Simulation summary

In experiments on S (native sulfur, Fddd), the band gap is 2.6 eV (approximate). According to HSE06+D3(BJ), monoclinic S (sulphur) [P2_1/c] has a calculated band gap of 3.3 eV. According to PBEsol+DMFT, tetragonal PdPtRhCr [P4mm] (-1.5% biaxial strain in the (100) plane) has a largest lasting moment of a d shell in the paramagnet of 1.139 μB, a largest instantaneous moment of a d shell of 2.406 μB and a mass enhancement of the quasiparticles of 1.642. According to r2SCAN, tetragonal Sn3PdSr [I4mm] has an energy of formation of -0.6 eV per atom. According to r2SCAN+D3(BJ), orthorhombic C5H5Br2N [Pca2_1] (at 6 GPa) has a longest distance from N to its first shell of neighbours of 1.059 Å and a change in volume of -20.21 %. According to r2SCAN, Ba2UCoO6 [Fm-3m] (remark: doubtful) has a density of states within about 0.2 eV of the Fermi level of 0.609 states/eV per atom and a spin polarisation near the Fermi level of -98.47 %. At the TASK level, rhombohedral BiCsSSe [R3m] (-0.8% biaxial strain in the (0001) plane) shows a hole mass (harmonic mean over directions) of 0.845 m_e. At the HSE06+BSE level, rhombohedral HfZnO3 [R3c] shows a refractive index at 589 nm with excitons of 2.168. According to r2SCAN, HfO [P-62m] (-2% uniaxial strain along [11-20]) has a mean transverse strain of 0.489 %. According to MACE-MPA-0 (machine-learned potential), rhombohedral ZnGeSe3 [R-3] has a lowest optical phonon at the zone centre (negative if imaginary) of 48.87 cm⁻¹. At the HSE06+D3(BJ) level, monoclinic ReVS4 [Cm] (at 4 GPa) shows a calculated band gap of 0.0 eV. At the PET-MAD-S 1.6+D3(BJ) (machine-learned potential) level, trigonal GaIn7Se4S4 [P3m1] (+3% biaxial strain in the (0001) plane) shows an energy relative to the unstrained cell of 13.27 meV/atom and a mean in-plane stress, positive in tension of 2.461 GPa. At the HSE06+D3(BJ) level, triclinic C5H5NTe3 [P-1] (+2.4% biaxial strain in the (001) plane, other dimensions held) shows a calculated smallest direct gap of 1.058 eV. At the PBEsol level, rhombohedral Cd2Ni3Y3N2 [R-3m] (on the lattice of Y3Ni3Zn2N2) shows a density of states within about 0.4 eV of the Fermi level of 0.490 states/eV per atom. According to HSE06, monoclinic Cd3Ag2Y2 [C2/m] has a density of states within about 0.2 eV of the Fermi level of 0.544 states/eV per atom. According to HSE06, cubic Co3RhC [Pm-3m] (on the lattice of RhCo3N) has a net moment of 1.4 μB per atom. According to rev-vdW-DF2, triclinic SeS (selenium monosulfide) [P1] (+1% biaxial strain in the (001) plane) (remark: doubtful: it relaxed to a cell whose proportions differ from the given one's by over 8%) has a hole mass (harmonic mean over directions) of 0.463 m_e, an energy relative to the unstrained cell of 0.203 meV/atom and a mean in-plane stress, positive in tension of 0.209 GPa. At the SevenNet-l3i5 (machine-learned potential) level, trigonal In3GaN3As [P3m1] shows a volume of 17 Å³ per atom. At the v2-sregTM level, rhombohedral Pd3SeS5 [R3] (-2% biaxial strain in the (0001) plane) shows a density of states within about 0.2 eV of the Fermi level of 0.254 states/eV per atom. According to r2SCAN, rhombohedral Zn3MgSe3Te [R3m] has an energy of formation of -0.9 eV per atom. At the SevenNet-0 (machine-learned potential) level, monoclinic NbGa4Se8 [C2/m] shows a shear modulus (Hill average) of 13.33 GPa, a Young's modulus (Hill average) of 35.45 GPa, a Poisson's ratio (Hill average) of 0.330, a longitudinal speed of sound in a polycrystal of 3.225 km/s, a transverse speed of sound in a polycrystal of 1.624 km/s and an elastic Debye temperature of 184.5 K. At the PBEsol+SOC level, monoclinic IrHfSr2O6 [C2/m] shows a net moment of 0.0 μB per atom. At the GAM level, Ni7Ga3 [C2/m] shows a density of states within about 0.2 eV of the Fermi level of 0.660 states/eV per atom. At the r2SCAN level, rhombohedral Ag2Co3Ta2 [R3m] shows a volume of 15 Å³ per atom. According to PBEsol, Cs2TlCl3 [Immm] (on the lattice of Cs2TlBr3) has a calculated smallest direct gap of 4.016 eV.